Simulation summary

DFT-r2SCAN gives Rh$_5$Mn$_2$SiB$_2$ (space group P4/mbm, tetragonal) a mean atomic volume of 12.2 Å³ per atom.
DFT-r2SCAN predicts that Ca$_3$TlCs$_4$F$_{12}$ (space group Im$\bar{3}$m, cubic) has a mean atomic volume of 19.1 Å³ per atom.
DFT-r2SCAN predicts that Hf3Co2Cu (space group P4/mmm) has a mean atomic volume of 16.2 Å³ per atom.
r²SCAN+rVV10 gives AgCaSrSb (space group F$\bar{4}$3m, cubic) a mean atomic volume of 28.5 Å³ per atom.
DFT-r2SCAN predicts that Rh$_5$BaSb$_3$ (space group Cmcm, orthorhombic) has a mean atomic volume of 20.5 Å³ per atom.
DFT-r2SCAN gives RuCrAs (space group P$\bar{6}$2m, hexagonal) a mean atomic volume of 14.7 Å³ per atom.
DFT-r2SCAN predicts that Co$_3$FeGe (space group Cmcm, orthorhombic) has a mean atomic volume of 11.4 Å³ per atom.
r²SCAN+rVV10 predicts that aluminum telluride (space group Cc, monoclinic) has a mean atomic volume of 31.9 Å³ per atom.
DFT-r2SCAN gives AlZn$_2$Mg$_5$ (space group P6$_3$/mmc, hexagonal) a mean atomic volume of 20.5 Å³ per atom.
r²SCAN+rVV10 predicts that NpBi$_3$Tl$_3$Se$_8$ (space group R$\bar{3}$m, rhombohedral) has a mean atomic volume of 31.0 Å³ per atom.
r²SCAN+rVV10 gives RhLa$_4$Te$_2$Se (space group P2/m, monoclinic) a mean atomic volume of 30.8 Å³ per atom.
DFT-r2SCAN predicts that Au2Al2Sn (space group I4/mmm) has a mean atomic volume of 19.4 Å³ per atom.
DFT-r2SCAN gives SrMg2Ag3 (space group P6/mmm) a mean atomic volume of 22.8 Å³ per atom.
DFT-r2SCAN gives SnPbMg$_2$Li$_4$ (space group P$\bar{4}$m2, tetragonal) a mean atomic volume of 19.8 Å³ per atom.
DFT-r2SCAN predicts that SnRh$_6$Ti$_5$ (space group Immm, orthorhombic) has a mean atomic volume of 15.1 Å³ per atom.
DFT-r2SCAN gives AuPd$_3$Sr$_2$Sb$_4$ (space group P$\bar{4}$m2, tetragonal) a mean atomic volume of 23.9 Å³ per atom.